Calculated properties

Task: estimate the r2SCAN result for the Fe-Ir-Co compound Fe₃Ir₃Co₈ [#65].
Answer: mean separation ⟨d⟩ between iron and its 12 closest neighbors 2.616 Å